Formula & System & Theory & Remark & Electromechanical coupling kt² [%] \\
\hline
(Li, Zr)-codoped w-GaN with Li on 8.33% and Zr on 16.7% of cation sites & zero external stress, random alloy modelled by one Ga$_{36}$Zr$_8$Li$_4$N$_{48}$ SQS & HSE06 & not checked against measurements & 9.0 \\
cadmium-doped wurtzite ZnS (4.17% of cation sites) & zero external stress, random alloy modelled by one Zn$_{46}$Cd$_2$S$_{48}$ SQS & r²SCAN & not checked against measurements & 0.3 \\
(Sr, Ti)-codoped w-GaN with Sr on 25% and Ti on 25% of cation sites & zero external stress, random alloy modelled by one Ga$_{24}$Sr$_{12}$Ti$_{12}$N$_{48}$ SQS & LDA & not checked against measurements & 6.0 \\
neodymium-doped wurtzite GaN (33.3% of cation sites) & zero external stress, random alloy modelled by one Ga$_{32}$Nd$_{16}$N$_{48}$ SQS & r²SCAN+rVV10 & not checked against measurements & 4.4 \\
(Sr, Hf)-codoped w-GaN with Sr on 8.33% and Hf on 8.33% of cation sites & zero external stress, random alloy modelled by one Ga$_{40}$Sr$_4$Hf$_4$N$_{48}$ SQS & r²SCAN & not checked against measurements & 2.2 \\